First-principles data

parallel bilayer of SnS2 on GaSe in AbbA AbC stacking, sites lettered from the bottom, anions in capitals, strained to a common lattice by HSE06-D3(BJ) on r2SCAN+rVV10 geometries (remark: not checked against measurements) => potential step ΔV (upper minus lower vacuum) 0.8 mV
aqueous reaction of H<sub>3</sub>PO<sub>4</sub> with the Al-silicate model cluster [Al(OH)<sub>3</sub>-OSi(OH)<sub>3</sub>]⁻ to break the Al-O bond, 3 further explicit waters, etchant at 1 mol/L, a path on which the metal first binds the new group by PBE0-D3(BJ)/SMD//B3LYP-D4 (remark: this method missed its lab check; the change with temperature is unreliable; the metal has fewer neighbors than in many solids, so may react far more easily than its film; the metal may hold too few waters; ωB97M-V's barriers on metals are below measured ones; forms with a further bridge, which can be much lower, were left out) => log10 of the Eyring rate constant per bond (s⁻¹) at 80 °C and 1 M etchant 5.5, log10 of the Eyring rate constant per bond (s⁻¹) at 160 °C and 1 M etchant 6.6
polar orthorhombic (Pca21) HfO2 with Gd on 12.5% of the cation sites and compensating vacancies on 3.12% of the O sites, (001) film at +2% biaxial strain, one quasi-random Hf28Gd4O62 cell by r2SCAN+rVV10 => theoretical density 9.804 g cm⁻³, effective polar phonon wavenumber 268 1/cm
the reaction MoO2(NH2)Cl2* → MoO2(NH)Cl2* + H* on Mo/N-terminated β-Mo2N(001) by harmonic transition-state theory on RPBE//rev-vdW-DF2 => 200 °C forward rate constant, log10(k/s⁻¹) -2.4, 300 °C forward rate constant, log10(k/s⁻¹) 0.4, 400 °C forward rate constant, log10(k/s⁻¹) 2.4, common logarithm of the rate constant of the back reaction in s⁻¹ per site, at 300 °C and unit coverages 2.8
Ge (Fd-3m), B_Ge at the ISF on the (111) plane, charge 0, with its carrier, as in a heavily doped crystal by r2SCAN (VASP) => QTAIM charge of B in the site adjacent to the fault plane -0.3 e, d<sub>min</sub>(B–Ge) at the site closest to the fault plane 2.155 Å, B off-site displacement (site nearest the fault plane) 0.00 Å, Q<sub>Bader</sub>(B), far from the fault -0.3 e, shortest B–Ge bond length far from the fault 2.149 Å, off-site shift Δr(B) at a site remote from the fault 0.00 Å
amorphous In-Ga-O with In:Ga = 1:1, In atom (bonded to 5 O; to 4 O without the defect; 3.31 Å from the defect) at an O vacancy (charge +2; the missing O was bonded to 3 In and 1 Ga; nearest metals Ga at 2.0 Å, In at 2.3 Å, In at 2.5 Å, In at 2.7 Å and In at 3.3 Å) by r²SCAN (remark: such values missed their lab check, which had only other elements; a learned potential made the glass) => quadrupole coupling constant C_Q of ¹¹⁵In 259 MHz, electric field gradient asymmetry parameter 0.42
the gas-phase reaction CH3NCCH2 → CH2CN + CH3 by a collision-limit estimate on ωB97M(2)//PBE0-D3(BJ) with Lindemann falloff (remark: not checked against measurements) => log k upper limit (base 10, k in s⁻¹) at 300 °C and 100 Pa N<sub>2</sub> -4.1
amorphous In-Ga-Zn oxide (In:Ga:Zn = 1:4:1), O atom (bonded to 2 Ga and 1 Zn; 3.91 Å from the defect) at an O vacancy holding one H (charge -1; as H on metal; the missing O was bonded to 1 In and 2 Ga; nearest metals Ga at 1.4 Å, In at 1.9 Å, Ga at 2.1 Å, In at 3.4 Å and Ga at 3.5 Å) by r²SCAN (remark: such values missed their lab check; a learned potential made the glass; metals trap two of the electrons, and in HSE06 such forms are almost never as stable as charge +1) => nuclear quadrupole coupling constant C_Q of ¹⁷O 4.55 MHz, electric field gradient asymmetry parameter 0.43
Y/F co-substituted polar orthorhombic ZrO<sub>2</sub>, Y at 12.5% of the cation sublattice and F at 6.25% of the anion sublattice, stress-free, one quasi-random Zr28Y4O60F4 cell by HSE (remark: not checked against measurements) => computed bandgap energy (counting any defect levels) 5.56 eV
fragmentation of cyclo[CH(SiCl)CHCHCHCH] into Cp and SiCl (all species adsorbed) on the (210) plane of TiSi (Si termination, axes ordered b < c < a) by r2SCAN+rVV10//rev-vdW-DF2 (remark: not checked against measurements) => surface reaction energy ΔE, each adsorbate in its own cell -0.08 eV
gas-phase protolysis Ir(MeCp)(chd) + CH3OH → Ir(CH3O)(chd) + MeCpH, MeCpH: 1-methylcyclopentadiene, chd: 1,3-cyclohexadiene by ωB97X-D3(BJ) => Ir-O distance (new bond, first product) 1.88 Å, Mayer bond order (MBO) of the newly formed Ir–O bond in the first product 0.93, Hirshfeld atomic charge of iridium in product 1 0.20 e, H-C bond length in the second product (bond formed by the reaction) 1.11 Å, second-product Mayer bond order for the newly created H–C bond 0.92
MoSi<sub>2</sub> (I4/mmm), suspended 1.65 nm diameter [100]-oriented nanowire, 51 atoms per repeat, as Mo17Si34, 300 K, current along the wire by PBEsol + non-self-consistent spin-orbit coupling on rescaled r2SCAN geometries (remark: not checked against measurements; functionals differ widely on its moments; its moments gain little, and may vanish with more k-points; the k-mesh may miscount a channel) => ballistic Landauer conductance 8.76 G₀, ballistic conductance per unit area 0.320 ×10¹⁵ S/m², ratio of ballistic conductance per cross-sectional area to that of the bulk 2.74, conductivity relative to bulk at the same constant relaxation time 1.16
interstitial O<sub>2</sub> molecule in a-InGaO with In:Ga = 1:5, at a site beside a void where it rests at charge 0 as a triplet O2 molecule, with O bonded to no metal, and O bonded to no metal, Fermi level at the conduction band minimum, against O2 gas by HSE (remark: a learned potential made the glass; not checked against measurements, and a related check on crystals missed; without dispersion; one site in one model) => E<sub>f</sub> (q = 0) 1.16 eV, E<sub>f</sub> (q = -1) 0.29 eV, E<sub>f</sub> (q = -2) -0.29 eV
I in place of one Si atom in the top plane of the Si-terminated C49-TiSi2(021) surface, axes a < c < b, I relaxes off the site by rev-vdW-DF2 (remark: the real surface would probably be partly covered by its own adatoms) => vertical offset of I above the highest atoms of the clean substrate 1.24 Å, I displacement from the ideal lattice site 1.92 Å, nearest I–Ti separation 2.85 Å, net Bader charge of I -0.49 e, Δr<sub>max</sub> (host atoms) 0.23 Å
the reaction CH2C(O)CHCCHCH* + O* → CH2C(O)CHCCHC* + OH* on Rh(111) by optB88-vdW//rev-vdW-DF2 (remark: not checked against measurements) => surface reaction energy ΔE, each adsorbate in its own cell 0.36 eV
CH<sub>3</sub>F/Ru(0001) adsorption system by optB88-vdW//rev-vdW-DF2 (remark: the same calculation in rev-vdW-DF2 missed its lab check on binding energies) => harmonic free energy of adsorption at 10 Pa and 200 °C 0.69 eV, harmonic free energy of adsorption at 10 Pa and 300 °C 0.89 eV, harmonic free energy of adsorption at 10 Pa and 400 °C 1.09 eV
the gas-phase dissociative ionization e⁻ + SnEt3Cl → SnEt3⁺ + Cl + 2 e⁻ by PBE0-D3(BJ)//ωB97X-D3(BJ) (remark: not checked against measurements) => 0 K thermochemical threshold energy 10.33 eV
breaking of the silicon-silicon bond in Si(OH)<sub>3</sub>-SiH<sub>3</sub> (a molecular model of silicon) by the HF<sub>2</sub>⁻ ion in water, no further explicit waters, etchant at 1 mol/L, associative path by DLPNO-CCSD(T)/CBS//B3LYP-D4 plus ωB97M-V/SMD solvation (remark: this method missed its lab check; with so few waters the separated reactants lie too high, so the etchant seems too reactive) => Gibbs free energy of the reactant complex relative to the separated reactants at 25 °C -6.0 kJ mol⁻¹, free energy of the Si–F bond-forming transition state TS1 relative to the isolated reactants at 25 °C 25.6 kJ mol⁻¹, relative Gibbs energy of the intermediate adduct (25 °C, separated reactants taken as zero) 10.7 kJ mol⁻¹, ΔG(25 °C) for separated reactants → TS2 (2 H transfers accompanying Si–Si cleavage) 34.8 kJ mol⁻¹, G(product complex) − G(separated reactants) at 25 °C -106.1 kJ mol⁻¹
gas-phase dissociative ionization e⁻ + SiCl2(OtBu) → SiCl(OtBu)⁺ + Cl + 2 e⁻ by PBE0-D3(BJ)//ωB97X-D3(BJ) (remark: not checked against measurements) => 0 K thermochemical threshold energy 11.45 eV
bare monoclinic HfO<sub>2</sub>(-111) substrate, ordered monolayer of the carboxylic acid C13H10O2 (R-COOH → RCOO* + H*, R = biphenyl-4-yl, H* on a surface anion), 4.58 molecules per nm², 2 per cell by rev-vdW-DF2 => avg. no. of bonds to substrate 1.5 per molecule, average O–Hf bond length (molecule–surface) 2.19 Å
IrSi (Pnma), oxygen atoms inserted at random interstitial positions, 3.0 per 100 lattice sites by GGA-PBEsol => smallest nearest-neighbour separation between oxygen atoms 4.98 Å, closest O···Ir contact 2.07 Å, closest O···Si contact 1.67 Å, smallest nearest-neighbour separation between iridium atoms 2.67 Å, closest Ir···Si contact 2.23 Å, smallest nearest-neighbour separation between silicon atoms 2.51 Å
Pt<sub>2</sub>Ca<sub>2</sub>Ge (C2/c), r2SCAN structure, axes b < c < a by GGA-PBEsol => average carrier speed at the Fermi level 4.85 ×10⁵ m/s
α-Al2O3 (R-3c), W on Al's site, in its lowest form at each charge by HSE (remark: the supercell may bias an open shell's anisotropy; not checked against measurements) => linear strain dependence of the formation energy under in-plane biaxial tension on (001), defect charge +2, Fermi level pinned at the valence band edge -64 meV/%, strain derivative of the defect formation energy for uniaxial stress along [100] (tensile strain positive), charge state +2, E<sub>F</sub> at the VBM, minimum over defect orientations -42 meV/%, upper limit over orientations of the formation energy vs. tensile strain slope, uniaxial stress along [100], charge +2, Fermi energy at the valence band edge 4 meV/%
gas-phase dissociative electron attachment e⁻ + Ru(Me-amd)(CO) → Ru(CO)⁻ + Me-amd, Me-amd: N,N'-dimethylacetamidinato by PBE0-D3(BJ)//ωB97X-D3(BJ) (remark: not checked against measurements) => 0 K thermochemical threshold energy 2.33 eV